Computed values

## silicon carbide [F-43m], under a constant hydrostatic pressure of 8 GPa, in tension along [100], other stresses relaxed, stress and strain counted from the hydrostatic state
RPBE results
remark: not checked against measurements
ideal tensile strength (first maximum of the true stress): 98.2 GPa
engineering strain corresponding to the ideal tensile strength: 32.5 %